When Cu2ZnGeS3Te (space group P1) (at 4 GPa) is calculated with HSE06, the first-shell Cu bond distance (max.) is 2.557 Å and the volume change is -5.265 %.
When PbGeAs$_{2}$ (space group I$\bar{4}$2d) is calculated with PBEsol, the lowest zone-center optical phonon frequency (negative if imaginary) is 30.14 cm⁻¹.